Within transition-state theory on r2SCAN+rVV10, the reaction OH* + Hhfac → hfac* + H2O (Hhfac = hexafluoroacetylacetone (enol)) on methylated amorphous SiO2 (a model of SiOCH), with 2.8 Si-CH3 and 1.4 OH per nm² (1.45 nm² cell, gas at 10 Pa) (remark: not checked against measurements; one patch of a glass that a learned potential made; the slab may have a lower form) is found to have an Arrhenius desorption energy E_des of the gaseous product, T = 250 °C of 0.14 eV, a log₁₀ of the Arrhenius prefactor for desorption of the gaseous reaction product, in s⁻¹, at 250 °C of 14.3 and a log10(k_des/s⁻¹) of the gaseous product at 250 °C of 13.0.

The reaction O-H* + HfCl4 → O-HfCl3* + HCl at a full inhibitor layer of butanethiol (bound by BuSH + OH* → C4H9S* + H2O; 3.3 per nm²), less one molecule per cell, on amorphous HfO2 with 6.7×10¹⁴ OH/cm² (lateral cell area 1.19 nm², under 10 Pa of gas) was studied in transition-state theory on optB88-vdW//r2SCAN+rVV10 (remark: not checked against measurements; one patch of a glass that a learned potential made; the separated products may be too high; with estimated vibrations), where its Arrhenius desorption energy E_des of the gaseous product, T = 250 °C equals 0.39 eV and its log10(k_des/s⁻¹) of the gaseous product at 250 °C equals 10.5.

Within transition-state theory on optB88-vdW//r2SCAN+rVV10, the reaction O-H* + SiMe2(NMe2)2 → O-SiMe2(NMe2)* + HNMe2 (SiMe2(NMe2)2 = bis(dimethylamino)dimethylsilane) on Cu2O(100) with 5.6 bridging OH per nm² (a model of copper's native oxide) (1.43 nm² cell, gas at 10 Pa) (remark: not checked against measurements) is found to have an Arrhenius desorption energy E_des of the gaseous product, T = 250 °C of 0.38 eV and a log10(k_des/s⁻¹) of the gaseous product at 250 °C of 12.1.

Within transition-state theory on HSE06-D3(BJ)//r2SCAN+rVV10, the reaction C6H6O3P* + H* → C6H6 + HO3P* at a full inhibitor layer of phenylphosphonic acid (bound by PhPO3H2 + OH* → PC6H6O3* + H2O; 3.6 per nm²) on amorphous Al2O3 with 7.2×10¹⁴ OH/cm² (A = 1.11 nm² per cell) (remark: r2SCAN+rVV10 missed its lab check on layers' densities and losses; one patch of a glass that a learned potential made; the slab has a lower form) is found to have an Arrhenius desorption energy E_des of the gaseous product, T = 250 °C of 0.49 eV and a log10(k_des/s⁻¹) of the gaseous product at 250 °C of 10.2.

The reaction N-H* + AlCl3 → N-AlCl2* + HCl on amorphous Si3N4 film surface with NH2 and NH site densities of 4.3 and 4.3 nm⁻², respectively (lateral cell area 1.16 nm², under 10 Pa of gas) was studied in transition-state theory on optB88-vdW//r2SCAN+rVV10 (remark: not checked against measurements; its edge-sharing tetrahedra may be unusually reactive; one patch of a glass that a learned potential made; the adsorbed by-product has given its proton to another atom; the slab has a lower form), where its Arrhenius desorption energy E_des of the gaseous product, T = 250 °C equals 0.80 eV and its log10(k_des/s⁻¹) of the gaseous product at 250 °C equals 8.7.

The reaction OH* + BuPO3H2 → O2P(OH)Bu* + H2O (BuPO3H2 = butylphosphonic acid) on wurtzite CoO(0001) with 5.7 bridging OH per nm² (a model of cobalt's native oxide) (1.40 nm² cell, gas at 10 Pa) was studied in transition-state theory on rev-vdW-DF2//r2SCAN+rVV10 (remark: not checked against measurements; an upper limit; this method nearly closes the oxide's gap; with estimated vibrations), where its Arrhenius desorption energy E_des of the gaseous product, T = 250 °C equals 1.09 eV and its log10(k_des/s⁻¹) of the gaseous product at 250 °C equals 5.5.

The reaction C2H3O2* + H2O → AcOH + OH* at a full inhibitor layer of acetic acid (bound by AcOH → C2H3O2* + ½ H2; 5.6 per nm²) on bare (100) face of TiN (lateral cell area 1.78 nm², under 10 Pa of gas) was studied in transition-state theory on r2SCAN+rVV10 (remark: this method missed its lab check on layers' densities and losses), where its Arrhenius desorption energy E_des of the gaseous product, T = 250 °C equals 0.91 eV, its log₁₀ of the Arrhenius prefactor for desorption of the gaseous reaction product, in s⁻¹, at 250 °C equals 17.6 and its log10(k_des/s⁻¹) of the gaseous product at 250 °C equals 8.9.

The reaction O-H* + Ru(EtCp)2 → O-Ru(EtCp)* + EtCpH (Ru(EtCp)2 = bis(ethylcyclopentadienyl)ruthenium) on amorphous TiO2 with 4.1×10¹⁴ OH/cm² (lateral cell area 1.46 nm², under 10 Pa of gas) was studied in transition-state theory on r2SCAN+rVV10 (remark: not checked against measurements; one patch of a glass that a learned potential made), where its Arrhenius desorption energy E_des of the gaseous product, T = 250 °C equals 1.28 eV, its log₁₀ of the Arrhenius prefactor for desorption of the gaseous reaction product, in s⁻¹, at 250 °C equals 18.3 and its log10(k_des/s⁻¹) of the gaseous product at 250 °C equals 5.9.